transition-state theory on r²SCAN+rVV10 predicts that the etch step *Cu + *F → CuF(g) (the Cu is an adatom, and takes F from the terrace) on Cu(111) with 1.1 F per nm² on its terrace (0.88 nm² cell) (remark: not checked against measurements; the products lie above the transition state) has a log10 of the rate constant of crossing the barrier in s⁻¹ (25 °C) of 10.2, a log10 of the rate constant of crossing the barrier in s⁻¹ (250 °C) of 11.3 and a log10 of the rate constant of crossing the barrier in s⁻¹ (600 °C) of 11.9.
HISS gives a Rh interstitial defect in beta-silicon nitride (space group P63/m) (total spin moment of 1 μB in the +2 charge state and 2 μB in the +1 charge state) (remark: a lower electronic state was found; such barriers missed their lab check, and real ones can be far lower) a classical capture barrier from the configuration-coordinate curves (hole capture at charge +1) of 0.01 eV and a Marcus capture barrier (hole capture at charge +1) of 0.01 eV.
ωB97M-V/SMD//B3LYP-D4 gives the TS2 structure on the Ti–O cleavage pathway of Ti(OH)2F-OTi(OH)3 (a molecular model of TiO2) reacting with HF in water (3 further explicit waters, etchant at 1 mol/L, a path on which the metal first binds the new group; at this point: H transfer) a Ti-O Wiberg bond order (bond to the leaving group) of 0.45, an intrinsic atomic orbital charge on the central Ti of 1.48 e and an intrinsic atomic orbital charge on the leaving O of -0.79 e.
r2SCAN gives an O atom (bonded to 1 In and 2 Zn at 1.87 to 2.07 Å) in low-density amorphous InGaZnO4 (5.53 g/cm³) (defect-free, melt-quenched sample 8) (remark: such values missed their lab check; a learned potential made the glass) a quadrupole coupling C_Q of ¹⁷O of 3.36 MHz and a field-gradient asymmetry η of 0.57.
PBEsol at r²SCAN's lattice gives an Al substitutional on Hf next to a H interstitial defect in monoclinic hafnia (defect charge 0, C1 point symmetry) a bond length H-O (at the defect) of 0.990 Å, a distance H···O (to the nearest acceptor that the defect's H faces) of 1.963 Å and a mean distance from Al to 3 O neighbours (for the defect's Al) of 1.908 Å.
r²SCAN+rVV10 gives the reaction Si-O + H2O → Si-OH + H-O of one molecule with one Si-O bond in non-crystalline Si4O5N2 (at one 1.61 Å bond picked as typical, with the attacked Si bonded to 3 O and 1 N, and the leaving O to 2 Si at an angle of 149° to the bond, before the molecule comes) (remark: a learned potential made the glass) a Bader charge of the attacked Si of 3.23 e and a Bader charge of the leaving O of -1.64 e.
r²SCAN + spin-orbit coupling + Boltzmann transport with a constant mean free path predicts that monoclinic Re2ScO6 (space group P21/c) (structure optimized with r2SCAN, axes chosen so that a > c > b) (remark: the same calculation in r2SCAN missed its lab check; so anisotropic that a polycrystal's value can lie far from the mean) has an apparent carrier density from the size of the mean Hall coefficient at 295 K of 0.785 ×10²² cm⁻³ and a Hall mobility at 295 K per nm of mean free path of 2.70 cm²/(V s).
rev-vdW-DF2 predicts that an adlayer of atomic Co on Co/Si-terminated CoSi2(110) (1.21 nm² cell) (remark: not checked against measurements; lies above a mixture of thinner and denser layers in rev-vdW-DF2; may be far too high, as forms that rebuild the surface were set aside) has a mean formation energy per adsorbate (17.3 per nm², against Co(s)) of 0.23 eV.
rev-vdW-DF2 predicts that the reaction Ru(cyclo[CCHCHCHCH])(C2H5)(CO)2* → Ru(C2H5)(CO)2* + cyclo[CCHCHCHCH]* on Ru(10-15) (remark: this method puts whole depositions too far uphill) has a reaction energy (each species adsorbed separately) of -0.71 eV.
HSE06-D3(BJ)//r²SCAN+rVV10 with a ωB97M-V cluster correction gives the etch step (*O)2SiF2 + NH3(g) → (*O)SiF2(NH2) + *OH (NH3 breaking the Si-O back bond) on α-quartz SiO2(0001) with a geminal silanol density of 9.7 nm⁻² (1.44 nm² slab model) (remark: r2SCAN+rVV10 missed its lab check on barriers; a higher saddle may lie on the way) an activation barrier (from the adsorbed state) of 1.76 eV, a transition-state energy (relative to the separated reactants) of 0.98 eV and a reverse barrier of 0.38 eV.
rev-vdW-DF2 gives an ordered monolayer of the alkene C13H26 (Si-H* + R-CH=CH2 → Si-CH2CH2R*, R = undecyl) on Si(111):H (1 H per topmost Si) (surface density 5.21 molecules per nm², 2 in each cell) (remark: this kind of calculation missed its lab check) a monolayer thickness (from the uncoated surface's top atom to the molecules', not counting H) of 14.2 Å.
LAK on r²SCAN geometries predicts that an O atom (bonded to 2 In and 1 Zn; 3.77 Å from the defect) at interstitial H (charge -1; as a hydroxyl; nearest metals In at 2.4 Å, In at 2.4 Å, In at 2.5 Å, In at 2.9 Å and Ga at 3.0 Å) in amorphous oxide with a metal composition of In:Ga:Zn = 4:1:1 (remark: such values missed their lab check; a learned potential made the glass; metals trap two of the electrons, and in HSE06 such forms are almost never as stable as charge +1; includes a lasting rearrangement of the glass) has a quadrupole coupling C_Q of ¹⁷O of 4.52 MHz.
r²SCAN+rVV10//rev-vdW-DF2 predicts that the NH3 adsorbate on the Si termination of TiSi(210) (axis convention b < c < a) (remark: the same calculation in rev-vdW-DF2 missed its lab check on binding energies) has a harmonic free energy of adsorption at 10 Pa (200 °C) of -0.17 eV, a harmonic free energy of adsorption at 10 Pa (300 °C) of 0.05 eV and a harmonic free energy of adsorption at 10 Pa (400 °C) of 0.27 eV.
LAK on r²SCAN geometries predicts that an O atom (bonded to 1 In and 2 Ga; 3.79 Å from the defect) at an O vacancy holding one H (charge -1; as H on metal; the missing O was bonded to 3 Ga; nearest metals Ga at 1.6 Å, Ga at 1.8 Å, Ga at 2.1 Å, Ga at 3.4 Å and Ga at 3.6 Å) in amorphous oxide with a metal composition of In:Ga:Zn = 1:3:2 (remark: such values missed their lab check; a learned potential made the glass; metals trap two of the electrons, and in HSE06 such forms are almost never as stable as charge +1) has a quadrupole coupling C_Q of ¹⁷O of -3.37 MHz.
r2SCAN gives an As substitutional on Hf in hafnon (hafnium silicate) a unpaired electrons (charge +1) of 0.0, a unpaired electrons (charge 0) of 1, a unpaired electrons (charge -1) of 0.0, a unpaired electrons (charge -2) of 1, a unpaired electrons (charge -3) of 0.0 and a local moment on the As atom (charge -2, in its PAW sphere) of 0.46 μB.
rev-vdW-DF2//r²SCAN+rVV10 predicts that the reaction BH2* → BH* + H* (decomposition of an adsorbed fragment; the group's H moves to a surface Ge atom that is three or more bonds from its site, and its B atom bonds to a surface Ge atom that is two bonds from its site) at the two atoms of one dimer (Ge-BH2 and Ge-H) on otherwise bare Ge(001)-(2×1) (lateral cell area of 2.56 nm²) (remark: not checked against measurements; the surface rearranged as it relaxed) has a reaction energy (to the product, at the best site found) of 0.23 eV.
r²SCAN+rVV10//rev-vdW-DF2 predicts that the reaction Sc(cyclo[C(CH2)CHCHCHCH])* → Sc* + cyclo[C(CH2)CHCHCHCH]* on Al/Sc-terminated Al3Sc(111) precovered with 12.1 N per nm² (lateral cell area: 1.16 nm²) (remark: the same calculation in rev-vdW-DF2 missed its lab check on clean surfaces' barriers; the surface itself rearranges; the layer rearranges into a lower form than its reference; the layer has a lower arrangement that the search missed; counts from the reactant's rearranged layer; the top may be too high, as its layer is in a higher form than the reactant's; may include a further rebuilding of the surface) has an activation barrier from the adsorbed reactant of 2.83 eV.
binary-encounter-Bethe (BEB) theory on Hartree-Fock orbitals with an ωB97M-V threshold gives gaseous Ir(hfac)(cod) (name: (1,5-cyclooctadiene)(hexafluoroacetylacetonato)iridium) (remark: not checked against measurements; Hartree-Fock's electronic state may differ from DFT's) a total electron-impact ionization cross section at 50 eV of 34.4 Å², a total electron-impact ionization cross section at 70 eV of 38.2 Å², a total electron-impact ionization cross section at 100 eV of 38.8 Å², a total electron-impact ionization cross section at 200 eV of 32.9 Å², a total electron-impact ionization cross section at 500 eV of 20.4 Å² and a total electron-impact ionization cross section at 1000 eV of 12.7 Å².
ωB97M-V//ωB97X-D3(BJ) gives gaseous TeS2 (name: tellurium disulfide) (remark: not checked against measurements) a vertical ionization energy of 9.31 eV, an adiabatic ionization energy (the cation is rearranged) of 8.15 eV and a vertical electron affinity of 2.63 eV.
r2SCAN predicts that orthorhombic AlPtLa (space group Pnma) (structure optimized with r2SCAN, axes chosen so that c > a > b) has a ballistic conductance per area (across the (001) plane) of 0.210 ×10¹⁵ S/m², a ballistic conductance per area (across the (100) plane) of 0.262 ×10¹⁵ S/m², a ballistic conductance per area (across the (010) plane) of 0.253 ×10¹⁵ S/m², a ballistic conductance per area (across the (110) plane) of 0.275 ×10¹⁵ S/m², a ballistic conductance per area (across the (101) plane) of 0.245 ×10¹⁵ S/m² and a ballistic conductance per area (across the (011) plane) of 0.246 ×10¹⁵ S/m².
r2SCAN predicts that an O atom (neighbours Ga at 1.85 Å (which has 4 O), Ga at 1.88 Å (4 O), In at 2.12 Å (6 O); 2.48 Å from the defect) at an O vacancy (charge +1; the missing O was bonded to 1 In and 2 Ga; nearest metals In at 2.0 Å, Ga at 2.0 Å, Ga at 3.1 Å, Ga at 3.1 Å and Ga at 3.5 Å) in amorphous In-Ga-O with In:Ga = 1:5 (remark: a learned potential made the glass; this form is never the stable one in HSE06) has a net s spin on the atom (in its PAW sphere) of 0.005 electrons and a net p spin on the atom (in its PAW sphere) of 0.043 electrons.
RPBE on rescaled r²SCAN geometries predicts that a free-standing 1.35 nm diameter [110] nanowire of CuAl2 (space group I4/mcm) (84 atoms per repeat, as Al56Cu28) (remark: this method missed its lab check on elements' work functions) has a work function of 4.14 eV.
ωB97M-V/SMD//B3LYP-D4 with 12 explicit outer waters predicts that [Mn(C3H4N2)(H2O)5]²⁺(aq) ⇌ [Mn(C3H4N2)(OH)(H2O)4]⁺(aq) + H⁺(aq) (ligand, in any protonation state: imidazole) (remark: this method missed its lab check; the method's mean absolute error on like measurements is 1.6 log units) has a pKa at 25 °C of 7.7 and a standard Gibbs energy of reaction at 25 °C of 43.7 kJ/mol.
PW6B95-D3(BJ)//ωB97X-D3(BJ) gives gas-phase ligand exchange between WOCl4 and AlH(CH3)2 to form WH(O)Cl3 and Al(CH3)2Cl (remark: not checked against measurements) a reaction enthalpy at 298 K of -92.2 kJ/mol.
HSE06-D3(BJ) on r²SCAN+rVV10 geometries gives one O atom on free-standing graphene with a single C vacancy (remark: r2SCAN+rVV10 missed the one such barrier measured; the top is no saddle, but the path's highest minimum; partly strain, at r2SCAN+rVV10's lattice constant) an energy relative to the free atom (at the transition state for passing through) of -7.73 eV, an energy relative to ½ O2 (at the transition state for passing through) of -5.05 eV and an energy relative to an adatom on the pristine sheet (at the transition state for passing through) of -6.13 eV.
HSE06 gives Al on Ga's site next to interstitial O in β-Ga2O3 (space group C2/m) (in its lowest form at each charge) (remark: not checked against measurements) a transition level above the valence band top at a hydrostatic volume change of -1.5% (0/-2) of 3.264 eV, a transition level above the valence band top at a hydrostatic volume change of +1.5% (0/-2) of 3.244 eV, a transition level above the valence band top at -1% strain under uniaxial stress along [100] (0/-2) of 3.208 eV and a transition level above the valence band top at +1% strain under uniaxial stress along [100] (0/-2) of 3.303 eV.
HSE06 predicts that O_i in an a-HfO2 stack with Ti3AlC(001) electrodes on both sides (interface 1, 1.2 Å from the electrode's surface plane, 7.2×10¹³ /cm²) (remark: one site in one model; run without spin; not checked against measurements) has a formation energy at the electrode's Fermi level (against O2 molecules) of -4.72 eV.
HSE06 on r²SCAN geometries predicts that an O atom (bonded to 4 In; 3.58 Å from the defect) at an O vacancy holding one H (charge +1; as H on metal; the missing O was bonded to 3 In; nearest metals In at 2.3 Å, In at 2.7 Å, In at 2.8 Å, In at 2.8 Å and In at 3.6 Å) in amorphous In2O3 (a-In2O3) (remark: such values missed their lab check; a learned potential made the glass) has a quadrupole coupling C_Q of ¹⁷O of -2.18 MHz.
HISS predicts that the Si vacancy in 4H-silicon carbide (space group P63mc) (quasi-cubic Si site, spin moment 2 μB in charge state -2 and 1 μB in charge state -3) (remark: such values missed their lab check) has a vertical emission energy if radiative (electron capture at charge -2) of 0.19 eV, a vertical photoionization energy (electron release from charge -3) of 1.06 eV, a vertical emission energy if radiative (hole capture at charge -3) of 2.63 eV and a vertical photoionization energy (hole release from charge -2) of 3.49 eV.
BEEF-vdW on rescaled rev-vdW-DF2 geometries gives subsurface interstitial O under the ferromagnetic Co(0001) surface (areal oxygen concentration 2.1 nm⁻², lowest-energy configuration with the atom 2.15–4.3 Å below the surface) (remark: the same calculation in rev-vdW-DF2 missed its lab check on pure metals) an absorption energy (O taken from gaseous H2O minus H2, negative if exothermic) of 2.43 eV and an energy relative to O on the surface of 2.61 eV.
r²SCAN+rVV10 gives the reaction C3H9Si* + H2 → C3H10Si + H* at a full inhibitor layer of chlorotrimethylsilane (bound by SiMe3Cl → SiC3H9* + Cl*; 2.0 per nm²) on Mo (110), bare (slab cell with a surface area of 1.54 nm²) (remark: the saddle covers only an earlier part of the step) a H-Si distance at the transition state (a bond that the reaction forms) of 3.57 Å, a H-H distance at the transition state (a bond that the reaction breaks) of 0.77 Å, a Si-Mo distance at the transition state (a bond that the reaction breaks, shortest of 3) of 2.62 Å, a Si-Mo distance at the transition state (a bond that the reaction breaks, longest of 3) of 2.80 Å, a C-Mo distance at the transition state (a bond that the reaction breaks, shorter of two) of 2.62 Å and a C-Mo distance at the transition state (a bond that the reaction breaks, longer of two) of 2.69 Å.
ωB97X-D3(BJ) gives gaseous SiH2(NEtMe)⁺ (singlet, cation of: (ethylmethylamido)dihydridosilicon) a Hirshfeld charge on the Si atom of 0.67 e, a Hirshfeld charge on each lone H on the central Si of 0.01 e and a Hirshfeld charge on the ethylmethylamido ligand of 0.32 e.